{"compound": "CoVO4", "space_group": "Cmmm", "system": "+1% biaxial strain in the (100) plane", "method": "GGA-PBE", "first-shell O bond distance (max.) [Å]": 1.930, "relative change in the (100) interplanar spacing [%]": -0.371}
{"compound": "TaNb3O8", "space_group": "C2/m", "system": "-1% uniaxial strain along [100]", "method": "GGA-PBE", "first-shell O bond distance (max.) [Å]": 2.087, "average strain perpendicular to the loading direction [%]": 0.399}
{"compound": "ScAlO3 perovskite", "space_group": "Pnma", "system": "-1.5% biaxial strain in the (010) plane", "method": "GGA-PBEsol", "first-shell O bond distance (max.) [Å]": 2.284, "relative change in the (010) interplanar spacing [%]": 1.486}
{"compound": "ScNbO4", "space_group": "Cmmm", "system": "-1.5% uniaxial strain along [010]", "method": "GGA-PBE", "first-shell O bond distance (max.) [Å]": 2.131, "average strain perpendicular to the loading direction [%]": 0.194}
{"compound": "Ba2ZrTiO6", "space_group": "Amm2", "method": "DFT-LDA", "first-shell O bond distance (max.) [Å]": 2.101}
{"compound": "ScInGa2O6", "space_group": "Cm", "system": "+2% biaxial strain in the (001) plane", "method": "GGA-PBEsol", "first-shell O bond distance (max.) [Å]": 2.235, "relative change in the (001) interplanar spacing [%]": -1.663}
{"compound": "GeHfO3", "space_group": "Amm2", "system": "at 9 GPa", "method": "GGA-PBE", "first-shell O bond distance (max.) [Å]": 2.035, "relative volume variation [%]": -6.273}
{"compound": "Sc2GeSiO7", "space_group": "Cm", "system": "at 12 GPa", "method": "GGA-PBE", "first-shell O bond distance (max.) [Å]": 1.765, "relative volume variation [%]": -8.011}
{"compound": "WTiO4", "space_group": "Cmmm", "system": "+1% uniaxial strain along [010]", "method": "GGA-PBE", "first-shell O bond distance (max.) [Å]": 2.044, "average strain perpendicular to the loading direction [%]": -0.174}
{"compound": "LaPb2NbO6", "space_group": "Amm2", "system": "+1.5% biaxial strain in the (001) plane", "method": "GGA-PBE", "first-shell O bond distance (max.) [Å]": 2.761, "relative change in the (001) interplanar spacing [%]": -2.053}
{"compound": "Na3Cu5O4", "space_group": "Cm", "system": "-1.6% biaxial strain in the (001) plane", "method": "GGA-PBEsol", "first-shell O bond distance (max.) [Å]": 1.856}
{"compound": "SnSi2O6", "space_group": "C2", "system": "-3% uniaxial strain along [100]", "method": "GGA-PBEsol", "first-shell O bond distance (max.) [Å]": 1.636, "average strain perpendicular to the loading direction [%]": 0.808}